PBEsol predicts that Co$_2$AuAgSr$_2$Si$_4$ (C222) has a DOS near E$_F$ (about ±0.2 eV) of 0.657 states/eV per atom, a spin polarisation of the electronic states near the Fermi level of -22.31 %, an arithmetic mean of the Voigt and Reuss shear moduli of 55.40 GPa, a VRH-averaged elastic modulus E of 140.1 GPa, a largest atomic spin magnetic moment of 0.995 μB and a ν$_H$ of 0.264.
r2SCAN gives CaGe$_2$O$_5$ (P-1) a theoretical band gap of 3.47 eV.
rVV10 predicts that La$_2$Se$_2$S (R-3m) has a maximum zone-centre vibrational frequency of the computational cell of 218.2 cm-1.
MACE-MPA-0+D3(BJ) (machine-learned potential) gives CoBaAsO$_6$ (P312) an arithmetic mean of the Voigt and Reuss shear moduli of 33.68 GPa, a VRH-averaged elastic modulus E of 89.62 GPa, an elastic stiffness coefficient c$_{11}$ of 168.0 GPa, an elastic stiffness coefficient c$_{12}$ of 82.70 GPa, an elastic stiffness coefficient c$_{13}$ of 50.69 GPa and an elastic stiffness coefficient c$_{33}$ of 114.8 GPa.
PBEsol predicts that TaTiGe$_2$ (Pmmm) has a theoretical band gap of 0.00 eV.
PBEsol gives CoMn$_3$ (Pm-3m) (remark: doubtful; without LO-TO splitting) a highest Γ-point phonon frequency of 225 cm-1.
r2SCAN gives ordered AlAs$_{0.75}$Sb$_{0.25}$ (Pmm2) (at 4.5 GPa) an average volume per atom of 23.1 Å³/atom.
r2SCAN gives RuIr$_5$ (P4/mmm) a ρλ product along [001] of 5.370 10⁻¹⁶ Ω m².
HSE06 predicts that ZrBaO$_3$ (P6$_3$/mmc) has a theoretical band gap of 4.69 eV. As measured, ZrBaO3 (cubic perovskite, Pm-3m) has a band gap of 5.33 eV.
r2SCAN predicts that LaCuAs (P63/mmc) has a mass per unit volume of 7.147 g/cm³, an avg. NN distance r$_{NN}$ of 2.673 Å, a length of lattice vector a of 4.150 Å, a lattice parameter c of 8.642 Å and a mean Cu-site bond distance (CN = 3) of 2.396 Å.
rVV10 gives VWTe$_4$ (P-6m2) a net magnetization of 0.16 Bohr magnetons per atom.
r2SCAN predicts that Al$_2$SrGe$_2$O$_8$ (P-3) has an average volume per atom of 14.6 Å³/atom.